First-principles data

* HfZr₂TiO₈ [Cmm2], +0.8% equibiaxial strain in (001): PBE computed lowest direct band-gap energy E_dir 2.613 eV
* TiWAl6 [P4/mmm], -0.8% biaxial strain in the (001) plane: PBE DOS within ~0.2 eV of E_F 0.334 states/eV per atom, E(ε) − E(0) 1.960 meV atom⁻¹, average in-plane normal stress (+ tensile, − compressive) -2.537 GPa